LiC (010) (Immm), 12.1-Å-thick slab by PET-MAD-S 1.6 (machine-learned potential) => surface energy 0.96 J/m²
theta-tantalum mononitride (112̄0), 4.4-Å-thick slab by PET-MAD-S 1.6 (machine-learned potential) => surface energy 3.37 J/m²
PtNiAl₂ (100) (Pmn2₁), 8.3-Å-thick slab by DFT (PBE) => surface energy 1.61 J/m²
HfTaCrN₃ (010) (Imm2), 8.7-Å-thick slab by AM05 (remark: doubtful: it includes the strain energy of another functional's geometry) => surface energy 1.24 J/m²
AgGaSSe (010) (Cc), 8.2-Å-thick slab by DFT (PBEsol) => surface energy 0.39 J/m²
ZrPtSi (F-43m), (110) surface, 10.7 Å film by DFT (PBEsol) => surface energy 2.18 J/m²
GaAlSb₂ (100) (P4̄m2), 6.5-Å-thick slab by DFT (PBEsol) => surface energy 0.63 J/m²
rock-salt titanium mononitride (110), 8.9-Å-thick slab by revPBE => surface energy 2.55 J/m²
niobium arsenide (NbAs) (I4₁md), (110) face, 7.3-Å-thick slab by DFT (PBEsol) => surface energy 2.16 J/m²
rock-salt lutetium monoselenide (110) (Fm3̄m), 7.8-Å-thick slab by DFT (PBEsol) => surface energy 0.95 J/m²
ZnSnAsSb (112̄0) (R3m), 8.5-Å-thick slab by BLYP (remark: doubtful: it includes the strain energy of another functional's geometry) => surface energy 0.27 J/m²
NbWMo₂ (010) (Cmmm), 6.7-Å-thick slab by PET-OMat-S (machine-learned potential) => surface energy 2.79 J/m²
Na₂PtH₆ (110) (Fm3̄m), 10.2-Å-thick slab by PET-OMAD-S+D3(BJ) (machine-learned potential) => surface energy 0.56 J/m²
PtNiSi₂ (110) (P4mm), 6.9-Å-thick slab by PET-OMat-S (machine-learned potential) => surface energy 0.73 J/m²
SrZrO₂ (112̄0) (R3m), 7.3-Å-thick slab by MACE-MPA-0 (machine-learned potential) => surface energy 0.46 J/m²
TiRuO4 (I41md), (110) surface, 4.6 Å film by PW91 (remark: doubtful: it includes the strain energy of another functional's geometry) => surface energy 1.18 J/m²